Task: estimate the PET-OMat corrected by r2SCAN, by classical dynamics result for HfMnF6 in Fm-3m.
Answer: average linear CTE (300–800 K) -3.0 ppm/°C